orthorhombic LaMoO3 (Pnma), temperature: 300, mass of: La, mass: 88.9
functional: Boltzmann equation in r2SCAN+U, with La's mass set to 88.9
mean relative phonon linewidth at 300 K (BTE, r2SCAN+U, one element's mass changed): 1.97 %
relative coherence contribution to the lattice thermal conductivity at 300 K (BTE, r2SCAN+U, mass of one element modified): 7.32 %
4ph share of the total scattering rate of heat-carrying phonons at 300 K (r2SCAN+U phonon BTE, mass substitution on one element): 8.3 %
Λ50 at 300 K (phonon BTE, r2SCAN+U, mass of one element changed): 31.0 nm